DFT results

formula; system; method; remark; result
amorphous SiO2 with 4.1 OH per nm²; "reaction O-H* + ZrCl4 → O-ZrCl3* + HCl at a full inhibitor layer of (dimethylamino)trimethylsilane (bound by SiMe3(NMe2) + H* → SiC3H9* + C2H7N; 2.8 per nm²), 1.45 nm² cell, gas at 10 Pa"; transition-state theory on rev-vdW-DF2//r²SCAN+rVV10; "not checked against measurements; one patch of a glass that a learned potential made; the slab has a lower form; with estimated vibrations"; "Arrhenius activation energy at 250 °C, relative to the adsorbed state 1.15 eV; base-10 logarithm of the unimolecular rate constant from the adsorbed state in s⁻¹ at 250 °C 0.0; log10(k_rev/s⁻¹) at 250 °C 10.8; log10 of the probability of reaction per gas-surface collision at 250 °C -13.4"
TiN (100), bare; "reaction Ru(EtCp)2 → C14H17Ru* + H* (by C-H scission, on the surface's metal atoms; Ru(EtCp)2 = bis(ethylcyclopentadienyl)ruthenium) at a full inhibitor layer of benzotriazole (bound by benzotriazole → C6H4N3* + ½ H2; 5.0 per nm²), less one molecule per cell,, lateral cell area 1.78 nm², under 10 Pa of gas"; transition-state theory on r²SCAN+rVV10; "not checked against measurements; from a constrained structure, not a true saddle; with estimated vibrations"; "Arrhenius activation energy at 250 °C, relative to the adsorbed state 3.50 eV; log10(ν / s⁻¹) of the reaction out of the adsorbed state at 250 °C 13.5; base-10 logarithm of the unimolecular rate constant from the adsorbed state in s⁻¹ at 250 °C -20.2; log10 of the probability of reaction per gas-surface collision at 250 °C -33.0"
bare Mo(110); "reaction Ru(EtCp)2 → C14H17Ru* + H* (by C-H scission; Ru(EtCp)2 = bis(ethylcyclopentadienyl)ruthenium) at a full inhibitor layer of acetic acid (bound by AcOH → C2H3O* + O* + ½ H2; 3.9 per nm²), less one molecule per cell,, 1.54 nm² cell, gas at 10 Pa"; transition-state theory on rev-vdW-DF2//r²SCAN+rVV10; "not checked against measurements; with estimated vibrations"; "Arrhenius activation energy at 250 °C, relative to the adsorbed state 0.72 eV; base-10 logarithm of the unimolecular rate constant from the adsorbed state in s⁻¹ at 250 °C 5.9; log10(k_rev/s⁻¹) at 250 °C 11.2; log10 of the probability of reaction per gas-surface collision at 250 °C -3.3"
W(110) (clean surface); "reaction HfCl4 → HfCl3* + Cl* at a full inhibitor layer of 1,3-dimethylimidazol-2-ylidene (bound by IMe → C5H7N2* + ½ H2; 3.4 per nm²), lateral cell area 1.48 nm², under 10 Pa of gas"; transition-state theory on optB88-vdW//r²SCAN+rVV10; "not checked against measurements; from a constrained structure, not a true saddle; the inhibitors move aside, over an unknown barrier; the top may be a constrained point on the way into the layer; with estimated vibrations"; "Arrhenius activation energy at 250 °C, relative to the adsorbed state 0.71 eV; base-10 logarithm of the unimolecular rate constant from the adsorbed state in s⁻¹ at 250 °C 6.6; log10(k_rev/s⁻¹) at 250 °C 10.6; lg(rf / s⁻¹) per site, reverse reaction excluded, T = 250 °C -1.2"
Cu(111) (clean surface); "reaction Hf(OtBu)4 → C16H35HfO4* + H* (by C-H scission; Hf(OtBu)4 = tetrakis(tert-butoxo)hafnium) at a full inhibitor layer of ethanol (bound by EtOH → C2H5O* + ½ H2; 4.7 per nm²), lateral cell area 1.48 nm², under 10 Pa of gas"; transition-state theory on optB88-vdW//r²SCAN+rVV10; "not checked against measurements; an unconfirmed saddle; the inhibitors move aside, over an unknown barrier; with estimated vibrations"; "Arrhenius activation energy at 250 °C, relative to the adsorbed state 1.70 eV; base-10 logarithm of the unimolecular rate constant from the adsorbed state in s⁻¹ at 250 °C -4.8; log10(k_rev/s⁻¹) at 250 °C 8.7; log10 of the probability of reaction per gas-surface collision at 250 °C -14.8"
a-Si3N4 with 4.3 NH2/nm² and 4.3 NH/nm²; "reaction [C7H5O2]* + Ru(tmm)(CO)3 → [C7H5O2]Ru(tmm)(CO)2* + CO (Ru(tmm)(CO)3 = tricarbonyl(trimethylenemethane)ruthenium) at a full inhibitor layer of benzoic acid (bound by PhCOOH + NH2* → C7H5O2* + NH3; 4.3 per nm²), less one molecule per cell,, lateral cell area 1.16 nm², under 10 Pa of gas"; transition-state theory on rev-vdW-DF2//r²SCAN+rVV10; "not checked against measurements; its edge-sharing tetrahedra may be unusually reactive; one patch of a glass that a learned potential made; the slab has a lower form; with estimated vibrations"; "Arrhenius activation energy at 250 °C, relative to the adsorbed state 1.94 eV; base-10 logarithm of the unimolecular rate constant from the adsorbed state in s⁻¹ at 250 °C -5.2; log10(k_rev/s⁻¹) at 250 °C 11.1; log10 of the probability of reaction per gas-surface collision at 250 °C -19.2"
bare Co(0001); "reaction [C5H7O2]* + HfCl4 → Cl* + [C5H7O2]HfCl3* at a full inhibitor layer of acetylacetone (enol) (bound by Hacac → C5H7O2* + ½ H2; 2.7 per nm²), less one molecule per cell,, 1.47 nm² cell, gas at 10 Pa"; transition-state theory on rev-vdW-DF2//r²SCAN+rVV10; "not checked against measurements; a higher saddle may lie on the way; from a constrained structure, not a true saddle; with estimated vibrations"; "Arrhenius activation energy at 250 °C, relative to the adsorbed state 0.08 eV; base-10 logarithm of the unimolecular rate constant from the adsorbed state in s⁻¹ at 250 °C 12.3; lg(rf / s⁻¹) per site, reverse reaction excluded, T = 250 °C 4.1"
a-Al2O3 slab with 7.2 surface OH per nm²; "reaction [C5H9O2]* + Mo(CO)6 → [C5H9O2]Mo(CO)5* + CO at a full inhibitor layer of pivalic acid (bound by tBuCOOH + OH* → C5H9O2* + H2O; 3.6 per nm²), less one molecule per cell,, lateral cell area 1.11 nm², under 10 Pa of gas"; transition-state theory on ωB97M-V//r²SCAN+rVV10; "not checked against measurements; one patch of a glass that a learned potential made; the slab has a lower form; with estimated vibrations"; "Arrhenius activation energy at 250 °C, relative to the adsorbed state 1.53 eV; base-10 logarithm of the unimolecular rate constant from the adsorbed state in s⁻¹ at 250 °C -2.5; log10(k_rev/s⁻¹) at 250 °C 8.3; log10 of the probability of reaction per gas-surface collision at 250 °C -14.6"